DFT results

| Crystal | Symmetry | Functional | Lightness (L*) | CIE 1976 a* coordinate | CIELAB yellow-blue coordinate b* | C*ab |
|---|---|---|---|---|---|---|
| palladium diselenide (PdSe2) | #64 | r2SCAN+rVV10 | 81 | 1 | -2 | 2 |
| lanthanum iridium tin arsenide (La2Ir4SnAs3) | #115 | r2SCAN | 72 | 3 | -1 | 3 |
| intermetallic TaRu3 | #194 | r2SCAN | 83 | 2 | 2 | 2 |
| intermetallic CaRh2PdGa4 | #166 | r2SCAN | 79 | 4 | 10 | 11 |
| Mn2C | P-31m | r2SCAN | 75 | 2 | 2 | 3 |
| Sc4AsS4 | I4/m | r2SCAN | 62 | -5 | 1 | 5 |
| intermetallic Zr5Ti | #38 | r2SCAN | 83 | 0.00 | 1 | 1 |
| intermetallic Sr2AgIn3Al4 | #115 | r2SCAN | 81 | 1 | -2 | 3 |
| intermetallic URh5Zn2 | #139 | r2SCAN | 82 | 0.00 | -1 | 1 |
| intermetallic Mg4Ni3Cu | #123 | r2SCAN | 79 | 2 | -1 | 2 |
| titanium gold carbide (Ti3AuC) | #11 | r2SCAN | 78 | 0.00 | 6 | 6 |
| intermetallic Y5Pd2Al4 | #55 | r2SCAN | 78 | -1 | 1 | 2 |
| intermetallic FeIrCuGa | #216 | r2SCAN | 74 | 9 | 2 | 9 |
| intermetallic Ir2In2Ga | #72 | r2SCAN | 72 | 1 | 5 | 5 |
| copper gold antimonide (Cu2Au2Sb) | #127 | r2SCAN | 85 | 4 | 2 | 4 |
| intermetallic MgPt9Al2 | #123 | r2SCAN | 83 | -4 | -3 | 5 |
| yttrium palladium gold germanide (Y2Pd3AuGe4) | #115 | r2SCAN | 75 | 7 | 6 | 9 |
| bismuth nickel telluride (BiNiTe) | #31 | r2SCAN | 81 | -1 | 1 | 2 |
| intermetallic Ba4Mg3In | #123 | r2SCAN | 79 | -1 | 2 | 3 |
| intermetallic Mg8AgAl2 | #71 | r2SCAN | 92 | 0.00 | -2 | 2 |
| calcium indium silicide (Ca4InSi3) | #25 | r2SCAN | 70 | -2 | -5 | 5 |
| lanthanum iridium phosphide (LaIr2P) | #63 | r2SCAN | 76 | 0.00 | 1 | 1 |
| intermetallic Sr2PtAgZn6 | #12 | r2SCAN | 85 | -1 | 4 | 4 |
| Mg6IrPd2 | P-3m1 | r2SCAN | 84 | -2 | 5 | 5 |